Calculated properties

[In(NH3)3(H2O)3]3+ (solvent: water) (octahedral, singlet) was studied in ωB97M-V/SMD//B3LYP-D4 with no outer waters, where its indium–ammonia Wiberg bond order equals 0.40 and its Wiberg bond index between indium and the aqua ligand equals 0.28.